Computed values

rhombohedral GaAlB3N5 (R3m), tin substitutional on aluminum, on 1 of 4 sublattice sites | HSE06 (remark: doubtful) | total spin moment ms of the cell: 1 Bohr magnetons